formula  space group  system  theory  remark  result
AlCl4 adsorbed on Al-terminated RuAl(100)  -  -  r2SCAN+rVV10//rev-vdW-DF2  the same calculation in rev-vdW-DF2 missed its lab check  E_form (ref. Al(s), HCl(g), H2(g)) -7.83 eV
gaseous FeF3  -  name: iron trifluoride  ωB97X-D3(BJ)  -  Hirshfeld partial charge on iron 0.82 e; partial charge per F atom (Hirshfeld) -0.27 e; integrated spin density on the Fe atom (Hirshfeld partitioning) 4.23; Hirshfeld ρ_s per F atom 0.26
gaseous [Zn(vinyl)2]2  -  -  PBE0-D3(BJ)  -  shortest centre–ligand Zn–C bond length 1.919 angstrom; maximum Zn-C distance between the central atom and its ligands 1.953 angstrom; IAO charge on the central Zn 1.24 e; Q_Bader of the central Zn 0.88 e; r(M···M) between the two central atoms 3.006 angstrom
zincblende GeSi  F-43m  C(Ge) defect, ordered model, charge q = 0, n_def = 1×10²⁰ cm⁻³  HSE06 (partly with r2SCAN force constants) + T-matrix and Boltzmann transport  the same calculation in r2SCAN missed its lab check; the real, disordered material conducts heat much less well  average mass-only phonon-defect scattering rate at 0.5 THz 0.0064 ns⁻¹; average mass-only phonon-defect scattering rate at 1 THz 0.10 ns⁻¹; average mass-only phonon-defect scattering rate at 1.5 THz 0.51 ns⁻¹; average mass-only phonon-defect scattering rate at 2 THz 1.7 ns⁻¹; average mass-only phonon-defect scattering rate at 3 THz 14 ns⁻¹; average mass-only phonon-defect scattering rate at 4 THz 57 ns⁻¹
gaseous SH  -  name: sulfanyl radical  ωB97M-V without VV10//ωB97X-D3(BJ)  not checked against measurements  average static electronic dipole polarizability 3.38 Å³
single Ga-for-W substitution 5.1 Å under the terminating Si plane of tetragonal WSi2(112)  -  -  BEEF-vdW on rescaled rev-vdW-DF2 geometries  the same calculation in rev-vdW-DF2 missed its lab check on pure metals  substitutional incorporation energy (Ga source: gaseous GaH3 minus 3/2 H2, W sink: crystalline W) 1.93 eV
CH3C(CH2)CH2 + O → CH3C(CH)CH2 + OH reaction with all species adsorbed on W(110)  -  -  harmonic transition-state theory on rev-vdW-DF2  this method missed its lab check on barriers  base-10 logarithm of the per-site forward rate constant in s⁻¹ at 200 °C and unit coverages -0.7; base-10 logarithm of the per-site forward rate constant in s⁻¹ at 300 °C and unit coverages 1.8; base-10 logarithm of the per-site forward rate constant in s⁻¹ at 400 °C and unit coverages 3.5; common logarithm of the rate constant of the back reaction in s⁻¹ per site, at 300 °C and unit coverages 8.7
adlayer of SiH3 on the Si-terminated (10-12) surface of TaSi2  -  slab cell with a surface area of 1.53 nm²  optB88-vdW//rev-vdW-DF2  not checked against measurements; the surface itself rearranges; at best metastable in rev-vdW-DF2  ΔE_f per adsorbate at 9.2 nm^-2 vs. SiH4(g) and H2(g), mean -0.10 eV
scandium trialuminide  Pm-3m  Cu diffusing by the vacancy mechanism, replacing aluminum, with an aluminum-site vacancy as its partner  DFT-r2SCAN  not checked against measurements  impurity–vacancy binding energy (positive if attractive) -0.09 eV
single gas-phase pair of neutral Cr and In atoms  -  energies in the center-of-mass system, collision at zero impact parameter, lowest state found  scalar-relativistic CCSD(T)  not checked against measurements  r_min(E = 1 eV) 2.100 angstrom; r_min(E = 3 eV) 1.944 angstrom; r_min(E = 10 eV) 1.676 angstrom; r_min(E = 30 eV) 1.409 angstrom; r_min(E = 300 eV) 0.838 angstrom; r_min(E = 1000 eV) 0.608 angstrom
disilicon dinitride oxide  Cmc2_1  migration of the Zn interstitial, path: the lowest for long-range travel along one line, charge 0  DFT-PBEsol  not checked against measurements  migration energy 0.43 eV; migration volume ΔV_m = ∂E_m/∂P 1.3 Å³; rate of change of the diffusion barrier with equibiaxial tensile strain in the (001) plane -57 meV/%; strain coefficient of the migration energy under uniaxial tension along [100] -4 meV/%
gas-phase dissociative ionization e⁻ + SiHMe2 → SiMe2 + H⁺ + 2 e⁻  -  -  PBE0-D3(BJ)//ωB97X-D3(BJ)  not checked against measurements  thermochemical onset at 0 K 16.53 eV